When Ru(CH₃C(O)CHC(CH₂)O)(ads) on Ru(0001) is calculated with rev-vdW-DF2 (remark: this method missed its lab check), the formation energy w.r.t. Ru(s) + CH₄(g) + H₂O(g) + H₂(g) is 5.01 eV.